Calculated properties

The (100) face of ZrTiO₄ (P4̄2₁m) (4.7 Å film) was studied in PBEsol, where its electron affinity (EA) equals 4.07 eV.

Within HSE06, MgTaRuCo (F4̄3m) is found to have a density of states N(E) averaged over approximately EF ± 0.4 eV of 0.122 states/eV per atom.

The neutral V(O) defect in RbO₈ (P4/mmm) (36-atom cell) was studied in r2SCAN+D4, where its density of states N(E) averaged over approximately EF ± 0.4 eV equals 0.358 states/eV per atom.

Within PBEsol, a (100) surface slab of Co₂Ge (about 7 Å thick) is found to have a net magnetic moment μ of 0.64 μ_B/atom.

Ba4CuPt7 (P2/m) (far pair) was studied in HSE06, where its density of states N(E) averaged over approximately EF ± 0.4 eV equals 0.363 states/eV per atom.

The (010) face of Ga₄AlAsSb₄ (Cm) (8.5 Å film) was studied in TM (remark: doubtful: it includes the strain energy of another functional's geometry), where its surface energy γ equals 0.59 J/m².

Within LDA, the neutral Hf(Zn) defect (site 3 of 4) in HfZr₂NbZn₈ (Cm) (36-atom cell) is found to have a density of states N(E) averaged over approximately EF ± 0.4 eV of 0.864 states/eV per atom.

Within EAM (force field), Ti₂MoFe (P4/mmm) is found to have a lowest optical-branch frequency at the BZ center (negative for an imaginary mode) of 163.3 cm^-1.